Calculated properties

| formula | space group | method | ρ × λ (worst axis) [×10⁻¹⁶ Ω m²] |
|---|---|---|---|
| tetragonal La2AuIn8 | P4/mmm, no. 123 | r2SCAN meta-GGA | 27.3 |
| monoclinic Ag2CuTe2S6 | C2/m, no. 12 | r2SCAN meta-GGA | 91.1 |